DFT results

DFT (PBEsol) gives K4ZnAs2 [R-3m, rhombohedral] a calculated widest band gap in the vicinity of the Fermi level of 0.776 eV and a calculated electronic gap between occupied and empty levels of 0.776 eV.
DFT (PBEsol) predicts that B replacing C (B_{C}) (site 5 of 5) in SiC (silicon carbide) [P3m1, trigonal] (site fraction 1/20) has a calculated widest band gap in the vicinity of the Fermi level of 0.964 eV and a calculated electronic gap between occupied and empty levels of 0.000 eV. Experiment gives undoped SiC (4H, P63mc) a band gap of 3.27 eV.
HSE06@PBE predicts that N substituting for O (next to 1 Ge and 2 Hf) in HfGeO4 [Cmmm] (6.25% N) has a calculated widest band gap in the vicinity of the Fermi level of 2.208 eV, a calculated electronic gap between occupied and empty levels of 2.208 eV, a net spin magnetization integrated over the cell of 1 Bohr magnetons and a maximum atom-resolved spin moment of 0.256 Bohr magnetons.
DFT (PBE) predicts that layered LiCoO2 [R-3m] has a calculated widest band gap in the vicinity of the Fermi level of 1.123 eV and a calculated electronic gap between occupied and empty levels of 1.123 eV.